Calculated properties

| crystal | space group | method | volume [Å³ per atom] |
|---|---|---|---|
| Li3MgS8 | R-3, No. 148 | r²SCAN | 19 |
| Ga12HO18 | Cm, No. 8 | r²SCAN | 10 |
| O8Sn2TeZn | C2/m, No. 12 | SCAN | 12 |
| Ga4MgSe7 | Imm2, No. 44 | r²SCAN | 26 |
| CF2Sc2 | C2/m, No. 12 | r²SCAN | 15 |
| Bi3Sb6Sn | R-3m, No. 166 | r2SCAN+rVV10 | 33 |
| O5Si2Zn | Cccm, No. 66 | r²SCAN | 14 |
| C2Mg2O3Ti3 | R-3m, No. 166 | r²SCAN | 10 |